First-principles data

[GGA-PBEsol] LuH3O3 (space group P63, hexagonal), Sr dopant on a Lu site, sublattice concentration 1/4 (remark: doubtful: the moment doesn't fit the electron count, so bands are partly filled on this k-mesh): calculated width of the largest electronic gap close to EF = 3.825 eV, calculated energy gap between occupied and unoccupied states = 0.000 eV
[HSEsol] akimotoite (magnesium metasilicate) (space group R-3, rhombohedral), (11-20)-oriented surface, 9.4-Å-thick slab: EA = 2.39 eV
[GGA-PBEsol] ordered In0.25Al0.75Sb0.5As0.5 (space group C2, monoclinic): calculated width of the largest electronic gap close to EF = 1.040 eV, calculated energy gap between occupied and unoccupied states = 1.040 eV
[GGA-PBEsol] potassium sodium titanium oxide (KNaTiO3) (space group C2/c, monoclinic): calculated width of the largest electronic gap close to EF = 3.656 eV, calculated energy gap between occupied and unoccupied states = 3.656 eV